{"compound": "Ti", "space_group": "Im-3m", "method": "PBE", "DOS within ~0.2 eV of EF [states/eV per atom]": 2.301, "average Fermi velocity [10⁵ m/s]": 2.956}
{"compound": "ZrCd₂", "space_group": "I4/mmm", "system": "(001) in-plane biaxial strain of +1.5%", "method": "revTPSS", "DOS within ~0.2 eV of EF [states/eV per atom]": 0.661, "average Fermi velocity [10⁵ m/s]": 5.211}
{"compound": "ordered In₀.₅Ga₀.₅O", "space_group": "P6̄m2", "method": "LDA", "remark": "doubtful", "DOS within ~0.2 eV of EF [states/eV per atom]": 0.094}
{"compound": "hexagonal Ag2O", "space_group": "P-3m1", "method": "LDA", "DOS within ~0.2 eV of EF [states/eV per atom]": 0.609, "average Fermi velocity [10⁵ m/s]": 4.038}
{"compound": "TaNb₂P₃", "space_group": "P6̄m2", "method": "r2SCAN", "remark": "doubtful", "DOS within ~0.2 eV of EF [states/eV per atom]": 0.179}
{"compound": "LiFe2CuO6", "space_group": "R32", "method": "PBE", "remark": "not the ground state; doubtful", "DOS within ~0.2 eV of EF [states/eV per atom]": 0.461, "spin polarisation in the vicinity of the Fermi level [%]": -77.54}
{"compound": "VTa₃Si₄", "space_group": "Pmm2", "method": "LDA", "DOS within ~0.2 eV of EF [states/eV per atom]": 0.401}
{"compound": "CoTiF6", "space_group": "Fm-3m", "method": "SCAN", "remark": "not the ground state; doubtful: the cell's symmetry or starting geometry may have kept it from a lower structure", "DOS within ~0.2 eV of EF [states/eV per atom]": 0.876, "spin polarisation in the vicinity of the Fermi level [%]": -100}